{"compound": "CdHgTe2", "space_group": "P-4m2, #115", "system": "uniaxial strain ε = +2% along [100]", "method": "Stillinger-Weber (force field)", "lowest zone-center optical phonon frequency (negative if imaginary) [cm⁻¹]": 63.15}
{"compound": "WS2", "system": "free-standing 2D crystal", "method": "DFT-PBE", "lowest zone-center optical phonon frequency (negative if imaginary) [cm⁻¹]": 287.0}
{"compound": "CdHgSTe", "space_group": "P3m1, #156", "system": "uniaxial strain ε = +0.5% along [0001]", "method": "DFT-PBE", "lowest zone-center optical phonon frequency (negative if imaginary) [cm⁻¹]": 23.59}
{"compound": "SnSi5", "space_group": "C2/m, #12", "method": "PET-OMat-S (machine-learned potential)", "lowest zone-center optical phonon frequency (negative if imaginary) [cm⁻¹]": 61.76}
{"compound": "In2TeSe", "space_group": "R3m", "method": "DFT (LDA)", "lowest zone-center optical phonon frequency (negative if imaginary) [cm⁻¹]": 36.33}
{"compound": "Cu3HgC", "space_group": "Pm-3m", "method": "MACE-MPA-0 (machine-learned potential)", "lowest zone-center optical phonon frequency (negative if imaginary) [cm⁻¹]": 81.04}
{"compound": "GeSnS4", "space_group": "I-4, #82", "method": "DFT-PBEsol", "lowest zone-center optical phonon frequency (negative if imaginary) [cm⁻¹]": 76.73, "average high-frequency dielectric constant": 6.007, "direction-averaged n(0)": 2.451, "birefringence Δn (ne − no)": 0.077}
{"compound": "WZrSSe3", "space_group": "P3m1, #156", "method": "GFN1-xTB (tight binding)", "remark": "doubtful: it relaxed to a cell whose proportions differ from the given one's by over 8%", "lowest zone-center optical phonon frequency (negative if imaginary) [cm⁻¹]": 19.33}
{"compound": "YInGa2O6", "space_group": "R3, #146", "method": "MACE-MPA-0 (machine-learned potential)", "lowest zone-center optical phonon frequency (negative if imaginary) [cm⁻¹]": 125.2}
{"compound": "low quartz (SiO2)", "system": "+1% (0001) biaxial strain", "method": "DFT-PBEsol", "lowest zone-center optical phonon frequency (negative if imaginary) [cm⁻¹]": 115.2}
{"compound": "Li5NCl2", "space_group": "R-3m", "method": "DFT-PBEsol", "lowest zone-center optical phonon frequency (negative if imaginary) [cm⁻¹]": 104.0, "average high-frequency dielectric constant": 3.729, "direction-averaged n(0)": 1.931, "birefringence Δn (ne − no)": -0.023}
{"compound": "GeSe", "system": "free-standing 2D crystal, in-plane εxx = εyy = +2%", "method": "PW91", "lowest zone-center optical phonon frequency (negative if imaginary) [cm⁻¹]": 74.59}
{"compound": "TiMoCo6", "space_group": "P-6m2, #187", "method": "EAM (force field)", "lowest zone-center optical phonon frequency (negative if imaginary) [cm⁻¹]": 68.09}
{"compound": "Li2PdI6", "space_group": "I4/mmm, #139", "method": "DFT-PBE", "lowest zone-center optical phonon frequency (negative if imaginary) [cm⁻¹]": -176.7}
{"compound": "layered alpha-LiAlO2", "system": "-1% (0001) biaxial strain", "method": "PET-OMat-S (machine-learned potential)", "lowest zone-center optical phonon frequency (negative if imaginary) [cm⁻¹]": 241.0}
{"compound": "NbBi", "space_group": "I4_1md, #109", "method": "DFT (LDA)", "lowest zone-center optical phonon frequency (negative if imaginary) [cm⁻¹]": 87.31}